According to r²SCAN, brittle cleavage along a (111) sheet of Os solutes occupying Ir lattice sites in cubic Ir (iridium) (Fm-3m, No. 225) (3.91 Os per nm² or 1 per 4 primitive cells of the plane, neutral cell, cut between atomic planes 2.22 Å apart, with Os in the crystal before cleaving) has a Bader charge on Os of 0.32 e, a minimum Os-Ir distance of 2.706 angstrom and a dilation normal to the plane of the sheet of 0.03 angstrom.